shorted capacitor of (0001)-oriented wurtzite-type AlN with (001)-oriented, RuO2-terminated SrRuO3 electrodes, 8 cation planes thick, cubic perovskite SrRuO3 strained to fit the film, single domain by r2SCAN+rVV10 (remark: the same calculation in HSE06 missed its lab check; an electrode reconstructed; an interface reacted; sensitive to spin) → conduction-band offset from the electrode Fermi level (P away from the interface) 3.25 eV, φ_Bn at the interface where P points from the film into the electrode 2.37 eV, hole SBH at the interface on the tail side of the polarization vector 1.65 eV, hole Schottky barrier height with polarization pointing toward the interface 2.54 eV
gas-phase dissociative ionization e⁻ + HfMeF2 → HfMeF + F⁺ + 2 e⁻ by B2GP-PLYP-D3(BJ)//ωB97X-D3(BJ) (remark: not checked against measurements; the spin-orbit correction may lower a closed shell slightly too much) → thermochemical threshold at 0 K 24.20 eV
gaseous PdCp(OH), name: (cyclopentadienyl)(hydroxo)palladium by ωB97M-V//ωB97X-D3(BJ) (remark: a ground state's spin is unsure) → ground-state 2S + 1 value 3
5-layer-thick WSe2 film stacked AbA-BaB-AcA-BaB-AbA, stacking order: bottom → top, anions: uppercase by rev-vdW-DF2 (remark: not checked against measurements) → lattice constant set equal to that of the freestanding monolayer 3.299 angstrom, areal binding energy per interlayer interface 22.79 meV/Å^2, electrostatic potential jump from the vacuum below to the vacuum above 0.0 mV, out-of-plane polarization P_2D (positive upward) 0.000 pC/m
H-passivated Si(001)-(2×1) with nonrebonded SB step edges, reaction H* + H* → H2(g) (recombinative desorption) at two neighbouring atoms of a step's edge (Si-H and Si-H), surface supercell of 4.73 nm² by transition-state theory on RPBE//r2SCAN+rVV10 (remark: r2SCAN+rVV10 missed its lab check on barriers; a spin crossing wasn't calculated) → lg(k/s⁻¹) at 400 °C -2.8, lg(k/s⁻¹) at 600 °C 1.1, lg(k/s⁻¹) at 800 °C 3.5, lg(k/s⁻¹) at 1000 °C 5.2
NiAl (space group Pm-3m), in biaxial tension in (111), equal strains in the plane, free along its normal by RPBE (remark: past the first instability in r2SCAN) → average in-plane true stress at 10% biaxial strain 21.3 GPa, average in-plane true stress at 12% biaxial strain 23.1 GPa, average in-plane true stress at 14% biaxial strain 24.3 GPa, average in-plane true stress at 16% biaxial strain 25.0 GPa, average in-plane true stress at 18% biaxial strain 25.2 GPa, average in-plane true stress at 20% biaxial strain 25.0 GPa
cleavage of the SeOCl–O bond in gas-phase SeO2Cl by r2SCAN-D4//ωB97X-D3(BJ) (remark: not checked against measurements) → BDE at 0 K 2.65 eV
clean Co(0001), F atom (bonded to Mo; F-Mo 1.83 Å; one of 2 alike) of intact adsorbed MoF6, adsorbate coverage of 1.19 per nm² by r2SCAN on r2SCAN+rVV10 geometries (remark: at best metastable, as a reacted form is lower) → Bader atomic charge q(F) in the electronic ground state -0.56 e
amorphous ternary oxide containing indium and gallium in a mole ratio of 1 to 1, O atom (bonded to 2 In and 1 Ga; 2.82 Å from the defect) at an O vacancy holding two H (charge 0; as two H on metals; the missing O was bonded to 2 In and 1 Ga; nearest metals Ga at 1.9 Å, In at 2.1 Å, In at 2.2 Å, Ga at 3.6 Å and In at 3.7 Å) by DFT-r2SCAN (remark: such values missed their lab check; a learned potential made the glass) → ¹⁷O quadrupole coupling C_Q (eQV_zz/h) 4.76 MHz, η_Q 0.46
a shorted capacitor of polar (Pca21) ZrO2 (001) between Zr(0001) electrodes, 8 cation planes thick, hcp Zr strained to fit the film, abrupt single-domain model, polarization counted from cubic fluorite by PBEsol with a finer k-mesh on r2SCAN+rVV10 geometries (remark: the same calculation in HSE06 missed its lab check; the electrode is strained by up to 6.2%; an electrode reconstructed) → conduction-band offset from the electrode Fermi level (P away from the interface) 0.43 eV, φ_Bn at the interface where P points from the film into the electrode 0.62 eV, hole SBH at the interface on the tail side of the polarization vector 3.38 eV, hole Schottky barrier height with polarization pointing toward the interface 3.18 eV
polar Pca2₁ phase of ZrO2 with 12.5 cat.% Ta and N on 6.25% of anion sites, 0 GPa, one Zr28Ta4O60N4 quasirandom supercell, spatially uniform +P to −P switching, tetragonal pathway by r2SCAN+rVV10 → mean displacement of the anion sublattice relative to the cation sublattice 0.571 angstrom, path-averaged effective charge of an anion -1.98 e
gas-phase reaction [AlEt3]2 → 2 AlEt3 by a collision-limit estimate on r2SCAN-D4//PBE0-D3(BJ) (remark: not checked against measurements) → upper limit of log10 k∞ (k∞ in s⁻¹) at 200 °C 9.5, upper limit of log10 k∞ (k∞ in s⁻¹) at 300 °C 11.3, upper limit of log10 k∞ (k∞ in s⁻¹) at 400 °C 12.5
aqueous conversion of [Zr(C5H7O2)(OH)(H2O)4]²⁺ (pentagonal bipyramidal, singlet, ligand bound by 2 carbonyl O) to [Zr(C5H7O2)(OH)(H2O)5]²⁺ (dodecahedral, singlet, ligand bound by 2 carbonyl O), balanced by liquid water; ligand, in any protonation state: acetylacetonate by ωB97M-V/SMD//B3LYP-D4 with no outer waters (remark: not checked against measurements) → change in standard Gibbs free energy at 25 °C 10.7 kJ/mol
W–O bond cleavage in WO2(OH)-OWO2OH (WO3 cluster model) by HF2⁻ and NH4⁺ in aqueous solution, microsolvated by 3 additional H2O, c(preassociated etchant) = 1 mol/L, entering ligand first adds to the metal center by ωB97M-V/SMD//B3LYP-D4 (remark: this method missed its lab check; includes the metal's uptake of water; the metal may hold too few waters; forms with a further bridge, which can be much lower, were left out) → free energy of the product complex with respect to the isolated reactants at 25 °C -25.2 kJ/mol
InGaZnO4 (amorphous), O atom (bonded to 1 In, 1 Ga and 1 Zn; 3.03 Å from the defect) at an O vacancy holding one H (charge +1; as H on metal; the missing O was bonded to 3 In and 1 Zn; nearest metals In at 2.1 Å, In at 2.3 Å, In at 2.4 Å, Zn at 2.4 Å and Zn at 3.0 Å) by DFT-r2SCAN (remark: not checked against measurements; a learned potential made the glass; without the cell's charged background, about 0.2 eV higher per unit of positive charge; with the core hole its sign may differ) → O 1s binding energy shift in the initial-state approximation, relative to the O mean in the pristine film -0.38 eV, initial-state chemical shift of the O 1s XPS binding energy from the same atom's defect-free value 0.01 eV
a-In–Ga–Zn–O with cation ratio In:Ga:Zn = 1:1:4, O atom (bonded to 2 In, 1 Ga and 1 Zn at 1.91 to 2.30 Å), sample 4, generated by quenching, no defect introduced by DFT-r2SCAN (remark: such values missed their lab check; a learned potential made the glass; the sign means little, as η is near 1) → ¹⁷O quadrupole coupling C_Q (eQV_zz/h) 2.68 MHz, η_Q 0.97